Computed values

Formula & Symmetry & System & Theory & Remark & Result \\
\hline
CaNi$_{2}$P$_{2}$(001) surface & I4/mmm & NM calculation & DFT-r2SCAN & - & surface energy 1.2 J/m^2 \\
Ta11Pt4 & P42/mnm & - & DFT-r2SCAN & - & elongation of the Wulff shape 1.01; equilibrium morphology flatness 1; percentage of total facet area from the dominant form in the equilibrium morphology 25.7 %; Wulff-averaged surface energy 2.84 J/m^2; E$_{f}$ of a 5 nm nanoparticle -0.100 eV atom⁻¹; Wulff shape sphericity Ψ 0.98 \\
magnesium germanium diarsenide (MgGeAs$_{2}$) & I$\bar{4}$2d & (110) facet & DFT-r2SCAN & - & r2SCAN E$_{ads}$(CH$_{4}$, molecular) -0.14 eV \\
CaTm$_{2}$Te$_{4}$ & P2/m & - & r²SCAN+rVV10 & - & formation energy from the elements -1.7 eV atom⁻¹ \\
Ca4Sb2S & I-42d & (211) surface & r²SCAN+rVV10 & - & surface energy 0.8 J/m^2 \\
LiSi$_{3}$P$_{3}$ & Pmc2$_{1}$ & - & DFT-r2SCAN & - & total magnetic moment per atom 0.0 μ_B/atom \\
Mn$_{5}$In$_{2}$Si(114) surface & I4/mmm & - & PET-MAD, on structures that it relaxed and DFT didn't & on the second side of (114), with the saddle 1.35 eV below the gas & dissociative adsorption barrier of gas-phase N$_{2}$ (MLIP, on MLIP-relaxed structures) 0.00 eV \\
zinc-blende GeSi(210) surface & - & - & band alignment (HSE06, as a correction to r²SCAN+rVV10) & - & CBM energy above the H⁺/H₂ level at pH 7 (HSE06) 0.25 eV; HSE06 driving force for water oxidation at pH 7 -0.43 eV; min(HER margin, OER margin) at pH = 7 (HSE06, most stable surface) -0.43 eV \\